Computed values

formula  space group  system  theory  result  observed
monoclinic KRbTlI3  No. 15  -  r2SCAN  crystal density 4.240 g/cm³; mean nearest-neighbour distance 3.542 Å; lattice constant a 8.803 Å; lattice parameter b 15.24 Å; c lattice constant 8.780 Å; conventional unit-cell parameter β 109.3 deg  -
cubic RhIn2  No. 225  -  r2SCAN  crystal density 8.747 g/cm³; mean nearest-neighbour distance 2.737 Å; lattice constant a 6.321 Å; average nearest-neighbor distance at the 8-coordinate Rh site 2.737 Å  -
monoclinic Ca6STeSe4  No. 12  -  r2SCAN  crystal density 3.719 g/cm³; mean nearest-neighbour distance 2.921 Å; lattice constant a 7.318 Å; lattice parameter b 12.67 Å; c lattice constant 7.307 Å; conventional unit-cell parameter β 109.3 deg  -
rhombohedral ordered CdS0.5Te0.5  No. 166  -  r2SCAN  crystal density 6.636 g/cm³; mean nearest-neighbour distance 2.860 Å; lattice constant a 4.070 Å; c lattice constant 40.24 Å; average nearest-neighbor distance at the 6-coordinate Cd site 2.890 Å  -
hexagonal magnesium germanium nitride  No. 194  -  r2SCAN  crystal density 3.727 g/cm³; mean nearest-neighbour distance 1.822 Å; lattice constant a 3.420 Å; c lattice constant 10.99 Å; average nearest-neighbor distance at the 6-coordinate Mg site 2.244 Å  MgGeN2 (Pna21): density 4.41 g/cm³ (X-ray density, X-ray powder diffraction)
trigonal NbTi4Mo  No. 156  -  r2SCAN  crystal density 6.299 g/cm³; mean nearest-neighbour distance 2.718 Å; lattice constant a 4.504 Å; c lattice constant 5.707 Å; average nearest-neighbor distance at the 8-coordinate Ti site 2.807 Å  -
monoclinic indium(II) telluride  No. 12  -  r²SCAN+D3(BJ)  crystal density 5.637 g/cm³; mean nearest-neighbour distance 2.811 Å; lattice constant a 18.40 Å; lattice parameter b 4.323 Å; c lattice constant 11.01 Å; conventional unit-cell parameter β 101.8 deg  InTe (tetragonal, I4/mcm): density 6.29 g/cm³
orthorhombic ordered Zn0.5Cd0.5At2  No. 17  2:2 superlattice  r2SCAN  crystal density 6.359 g/cm³; mean nearest-neighbour distance 2.785 Å; lattice constant a 6.602 Å; lattice parameter b 12.25 Å; c lattice constant 6.571 Å; mean Zn–neighbor distance (4 nearest neighbors) 2.728 Å  -
Ta5Si  R-3m  -  r2SCAN  crystal density 14.61 g/cm³; mean nearest-neighbour distance 2.770 Å; lattice constant a 5.378 Å; c lattice constant 12.70 Å; Ta-site bond distance averaged over the first neighbor shell 2.961 Å  Ta5Si (hexagonal): density 12.86 g/cm³ (theoretical density)
La3As2Bi  P-3m1  -  PBEsol  crystal density 7.020 g/cm³; mean nearest-neighbour distance 3.094 Å; lattice constant a 4.400 Å; c lattice constant 10.94 Å; average nearest-neighbor distance at the 6-coordinate La site 3.129 Å  -
rhombohedral ordered In0.2Ga0.8N  No. 160  -  r2SCAN  crystal density 6.323 g/cm³; mean nearest-neighbour distance 1.956 Å; lattice constant a 3.246 Å; c lattice constant 40.05 Å; average nearest-neighbor distance at the 4-coordinate N site 1.995 Å  -
hexagonal Ta2NbN3  No. 190  -  r2SCAN  crystal density 12.06 g/cm³; mean nearest-neighbour distance 2.079 Å; lattice constant a 5.209 Å; c lattice constant 5.824 Å; mean Ta–neighbor distance (3 nearest neighbors) 2.102 Å; mean Nb–neighbor distance (3 nearest neighbors) 2.169 Å  -
trigonal Rb2LaAgI6  No. 164  -  r2SCAN  crystal density 4.346 g/cm³; mean nearest-neighbour distance 3.292 Å; lattice constant a 8.490 Å; c lattice constant 7.217 Å; average nearest-neighbor distance at the 12-coordinate Rb site 4.282 Å  -
cubic Hf3TaO  No. 221  +3% strain applied along the [110] axis  r2SCAN  crystal density 13.75 g/cm³; mean nearest-neighbour distance 2.401 Å; minimum distance from Hf to its nearest neighbors 2.183 Å; longest Hf–X distance (X = first-shell neighbor) 2.251 Å; average transverse strain -0.797 %  -
tetragonal Nb4Ir4Ga2BiSb  No. 82  -  HSE06  crystal density 11.73 g/cm³; mean nearest-neighbour distance 2.590 Å; lattice constant a 6.112 Å; c lattice constant 12.21 Å; average nearest-neighbor distance at the 8-coordinate Ir site 2.646 Å  -
cubic ScNi4Cd  No. 216  -  r2SCAN  crystal density 8.243 g/cm³; mean nearest-neighbour distance 2.540 Å; lattice constant a 6.811 Å; average nearest-neighbor distance at the 16-coordinate Cd site 2.854 Å  -